First-principles data

formula, system, functional, mean qB(N) [e]
wurtzite AlN co-doped with Sr (12.5% of cation sites) and Ge (12.5% of cation sites), "σ = 0, single SQS configuration, Al36Sr6Ge6N48", r2SCAN+rVV10, -2.29